DFT results

optB86b-vdW predicts that intermetallic Ti6Pt7Al16 [No. 225] has a N(E) within ~0.4 eV of EF of 0.340 states/eV per atom.
HSEsol gives Au substituting for In in TiAl3-type Pd3In [I4/mmm] (1 in 8) a N(E) within ~0.4 eV of EF of 0.371 states/eV per atom.